Computed values

DFT-PBEsol predicts that the neutral point defect Au_i in Zr4AuGa (space group P4/mcc, tetragonal) (24-atom cell, from the pure elements) has a formation energy of 1.9 eV.

PET-OMat-S (machine-learned potential) predicts that indium antimony telluride (10-10) (space group P-3m1, trigonal) (3.7 Å film) has a surface energy of 0.4 J/m².

DFT-HSE06 predicts that cubic potassium niobium oxide has a lattice constant a of 3.980 Å, a density of 4.741 g/cm³, a mean distance to the nearest neighbour of 2.155 Å and a mean distance from K to its 12 nearest neighbours of 2.814 Å. In the lab, KNbO3 (Pm-3m) shows a = 4.018 Å (cubic perovskite) and a density of 4.634 g/cm³ (cubic perovskite, calculated from crystal structure).

DFT-r2SCAN gives AgCu9 (space group C2/m, monoclinic) a volume of 12 Å³ per atom.

DFT (LDA) predicts that Ti2AsPSe8 (space group C2/m, monoclinic) (remark: doubtful: it includes the strain energy of another functional's geometry) has an energy of mixing from TiAsSe4 and TiPSe4 in the P2/m structure of 1.974 meV/atom.

DFT-r2SCAN predicts that the point defect Cl_O (site 4 of 4) in SrTiP2O8 (space group C2/c, monoclinic) (6.25% Cl) has a lattice constant a of 16.83 Å, a lattice constant b of 5.286 Å, a lattice constant c of 8.373 Å, a mean distance from the doped site to its nearest neighbour of 2.033 Å and a change in volume per atom of 4.886 %.

DFT (LDA) predicts that the neutral point defect Ti_Al (next to 3 Al, 2 Mo and 7 Ti) in Ti4MoAl3 (space group Cm, monoclinic) (32-atom cell) has a density of states within about 0.4 eV of the Fermi level of 0.928 states/eV per atom.

N12-SX gives a two-dimensional structure of Al2Se5 (space group C2/m, monoclinic) (2 layers) an electron affinity of 3.5 eV.

GAM gives the point defect Au_Cu in Ti4CuGaN2 (space group P-6m2, hexagonal) (1 in 4) a substitution energy of -0.7 eV.

DFT-HSE06 predicts that the point defect Au_Pd in BaPdRhGe2 (space group I-4m2, tetragonal) (1 in 5) has a substitution energy of 1.3 eV.

DFT-r2SCAN gives the point defect Pd_Ge in rutile germanium oxide (1 in 16) a lattice constant a of 4.418 Å, a lattice constant c of 2.886 Å, a mean distance from the doped site to its 6 nearest neighbours of 1.963 Å and a change in volume per atom of 0.896 %.

BEEF-vdW gives RhPdGa (space group I4mm, tetragonal) a density of states within about 0.4 eV of the Fermi level of 0.653 states/eV per atom.

DFT-PBEsol gives HfAuCu4 (space group F-43m, cubic) a density of states within about 0.4 eV of the Fermi level of 0.426 states/eV per atom.

DFT-r2SCAN gives Co2Pd (10-10) (space group P-62m, hexagonal) (3.9 Å film) a magnetic moment of 1.5 μB per atom.

DFT-PBEsol gives Cu substituting for Si (site 2 of 2) in kyanite (Al2SiO5) (space group P-1) (1 in 8) (remark: doubtful: the cell isn't fully relaxed) a net spin moment of the cell of 3 μB and a largest spin moment on one atom of 1.009 μB.

DFT-r2SCAN gives CaMgF4 (0 0 1) (space group C2/c, monoclinic) (7.8 Å film) an electron affinity of 1.0 eV.